DFT results

- silanol-terminated alpha-cristobalite SiO₂ (101) surface, 4.9 OH nm⁻², all single silanols, etch step (*CH2)SiF2(CH3) + HF(g) + H2O(g) → *CH3 + H2O(g) + SiF3(CH3)(g) (HF breaking the last Si-C back bond, with H2O as the proton's relay), A = 1.63 nm² per surface cell: r2SCAN+rVV10 (remark: this method missed its lab check on barriers) energy barrier from the adsorbed state 1.87 eV, energy of the transition state relative to the isolated reactants 0.55 eV, reverse activation energy from the adsorbed products 2.81 eV